Computed values

formula & space group & case & functional & result \\
\hline
RbNa$_{2}$NbO$_{4}$ & I$\bar{4}$2m, No. 121 & - & DD-RSH-CAM with spin-orbit coupling & computed band gap E$_{g}$ 8.1 eV \\
PaC & Fm-3m & - & r2SCAN+rVV10 & crystal density 12.37 g/cm³; decomposition energy ΔE$_{d}$ (compound minus competing phases) -52 meV per atom; atomization energy per atom 7.86 eV/atom; Fermi-level density of states 0.76 per eV per atom \\
InMoO$_{3}$ & P$\bar{1}$, No. 2 & - & r2SCAN+U & crystal density 6.40 g/cm³; decomposition energy ΔE$_{d}$ (compound minus competing phases) 176 meV per atom \\
Mg$_{3}$NiO$_{4}$ & R$\bar{3}$m, No. 166 & wavelength: 193 & HSE06 with independent particles, at long wavelengths & zero-frequency refractive index n(0) from HSE06 bands in the IPA 1.77; static birefringence Δn (HSE06, IPA) 0.005 \\
ZnInAsTe & R3m, No. 160 & - & r2SCANh & formation energy from the elements -0.5 eV/atom \\
dicalcium nitride & R$\bar{3}$m, No. 166 & - & r2SCAN & formation energy from the elements -0.9 eV/atom \\
SmGaSb$_{2}$ & C222$_{1}$, No. 20 & - & r2SCAN & formation energy from the elements -0.8 eV/atom \\
Sc7Ni2Te2 & Imm2 & - & r2SCAN & ratio of the second-largest to the largest principal plasma energy 0.26; solar absorptance of a flat surface 52 %; T$_{vis}$ (daylight, 10 nm thick film) 36 %; −ε′/ε″ (633 nm) 0.00; 633 nm reflectivity 42 %; absolute reflectance anisotropy between polarizations at 633 nm 6 points \\
UTcC$_{2}$ & Pnma, No. 62 & - & r2SCAN & formation energy from the elements -0.3 eV/atom \\
Zr$_{2}$MoRu & Fm$\bar{3}$m, No. 225 & - & r2SCAN, with independent particles & k (film, λ = 365 nm) 3.31; n$_{film}$(365 nm) 3.12 \\
Sb$_{5}$Se$_{5}$S$_{2}$ (10$\bar{1}$) & C2/m, No. 12 & - & r2SCAN+rVV10 & surface energy 0.2 J m⁻² \\
AgCuZrTe$_{3}$ & C2/m, No. 12 & - & TASK & computed offset of the lowest direct gap above the band gap from the TASK meta-GGA 0.11 eV \\
Sr$_{3}$Ge$_{2}$O$_{7}$ (11$\bar{1}$) & P2$_{1}$/c, No. 14 & - & r2SCAN+rVV10 & surface energy 0.9 J m⁻² \\
HfZr$_{2}$Zn & Cmcm, No. 63 & - & r2SCAN & mean atomic volume 21 Å^3/atom \\
Th$_{3}$IrTe$_{2}$ & C2/m, No. 12 & - & r2SCAN+rVV10 & crystal density 10.33 g/cm³; decomposition energy ΔE$_{d}$ (compound minus competing phases) -17 meV per atom; atomization energy per atom 6.57 eV/atom; Fermi-level density of states 0.44 per eV per atom \\
FeB-type HfSi & Pnma & - & r2SCAN+rVV10, from the optical spectrum & intraband plasma energy ħω_p 3.00 eV \\